DFT results

amorphous-phase Si4O5N2, reaction Si-N + H2 → Si-H + H-N of one molecule with one Si-N bond, single bond of length 1.8 Å chosen for a low saddle-point energy, nearest neighbours 3 N and 1 O for the attacked Si and 3 Si for the leaving N, angles to the bond at the latter 88° and 129°
functional: transition-state theory on r²SCAN+rVV10
remark: not checked against measurements; a learned potential made the glass; no tunnelling or back reaction
decadic logarithm of the kinetic prefactor in s⁻¹ with the zero-point vibrational term at 25 °C: 9.5
intrinsic rate constant at 400 °C with the molecule in place at the bond (log10 of the value in s⁻¹): -1.6
log₁₀ k_eff (effective rate per bond in s⁻¹, equilibrium with 1 bar gas, 400 °C): -4.5
decadic logarithm of the kinetic prefactor in s⁻¹ with the zero-point vibrational term at 400 °C: 9.7
intrinsic rate constant at 900 °C with the molecule in place at the bond (log10 of the value in s⁻¹): 3.1
log₁₀ k_eff (effective rate per bond in s⁻¹, equilibrium with 1 bar gas, 900 °C): 0.2